DFT results

formula  symmetry  method  result
Gd<sub>2</sub>Cu<sub>2</sub>Tl  Cmmm  DFT-r2SCAN  Gd 5d PDOS per atom integrated over occupied states 2.2; occupied Gd 5d band centre relative to E<sub>F</sub> -2.11 eV; Gd 4f PDOS per atom integrated over occupied states 7.0; occupied Gd 4f band centre relative to E<sub>F</sub> -5.55 eV; Cu 3d PDOS per atom integrated over occupied states 9.7; occupied Cu 3d band centre relative to E<sub>F</sub> -3.33 eV
NaAg<sub>2</sub>I<sub>3</sub>  Cc  r²SCAN+rVV10  Ag 4d PDOS per atom integrated over occupied states 9.9; centre of gravity of the occupied Ag 4d states with respect to the top of the valence band -2.78 eV; I 5p PDOS per atom integrated over occupied states 5.5; centre of gravity of the occupied I 5p states with respect to the top of the valence band -2.12 eV
C12H16N2O4  P-1  r²SCAN+rVV10  N 2p PDOS per atom integrated over occupied states 2.7; centre of gravity of the occupied N 2p states with respect to the top of the valence band -6.79 eV
Li<sub>2</sub>Nd<sub>2</sub>Si<sub>3</sub>  Cmcm  DFT-r2SCAN  Nd 5d PDOS per atom integrated over occupied states 2.3; occupied Nd 5d band centre relative to E<sub>F</sub> -2.25 eV; Si 3p PDOS per atom integrated over occupied states 3.2; occupied Si 3p band centre relative to E<sub>F</sub> -2.44 eV
ScHfRu  Amm2  DFT-r2SCAN  Sc 3d PDOS per atom integrated over occupied states 1.8; occupied Sc 3d band centre relative to E<sub>F</sub> -1.63 eV; Hf 5d PDOS per atom integrated over occupied states 3.0; occupied Hf 5d band centre relative to E<sub>F</sub> -2.09 eV; Ru 4d PDOS per atom integrated over occupied states 7.4; occupied Ru 4d band centre relative to E<sub>F</sub> -2.37 eV
La<sub>3</sub>AgGa<sub>3</sub>  C2/m  DFT-r2SCAN  Ga 4s PDOS per atom integrated over occupied states 1.2; occupied Ga 4s band centre relative to E<sub>F</sub> -6.03 eV; Ga 4p PDOS per atom integrated over occupied states 2.3; occupied Ga 4p band centre relative to E<sub>F</sub> -1.59 eV
SrNi<sub>2</sub>Si<sub>2</sub>N  I4/mmm  DFT-r2SCAN  Ni 3d PDOS per atom integrated over occupied states 8.9; occupied Ni 3d band centre relative to E<sub>F</sub> -2.54 eV; Si 3p PDOS per atom integrated over occupied states 2.7; occupied Si 3p band centre relative to E<sub>F</sub> -4.16 eV; N 2p PDOS per atom integrated over occupied states 4.6; occupied N 2p band centre relative to E<sub>F</sub> -4.99 eV
Sc<sub>7</sub>Hf  Fm-3m  DFT-r2SCAN  Sc 3d PDOS per atom integrated over occupied states 1.8; occupied Sc 3d band centre relative to E<sub>F</sub> -0.85 eV; Hf 5d PDOS per atom integrated over occupied states 3.2; occupied Hf 5d band centre relative to E<sub>F</sub> -0.92 eV